formula; symmetry; case; method; result
hexagonal AlCDyO; P6_3mc, #186; -; r²SCAN+rVV10; "highest AO figure of merit for longitudinal acoustic waves 0.46 10⁻¹⁵ s³/kg; Brillouin figure (n⁷p²/ρv)_max 74.0 10⁻⁹ m² s/kg; pressure dependence of the mean index of refraction d⟨n⟩/dP -0.24 10⁻³ per GPa; largest stress-optical coefficient 3.26 per TPa"
Mg4TiN4; Cmcm; temperature: 900, carriers: holes, doping: 19; r²SCAN's bands with HSE06's correction to the gap (with spin-orbit coupling); calculated Eg^SOC 3.11 eV